formula & symmetry & case & theory & d_Cu–B (4 nearest B) [Å] & Cu–B bond-stretching stiffness for each of the 4 B atoms closest to Cu [eV/Å²] & d_Cu–P (6 nearest P) [Å] & Cu–P bond-stretching stiffness for each of the 6 P atoms closest to Cu [eV/Å²] \\
\hline
zinc-blende BP & F-43m & interstitial Cu, charge +1 & DFT (PBEsol) & 2.05 & 6.6 & 2.35 & 4.1 \\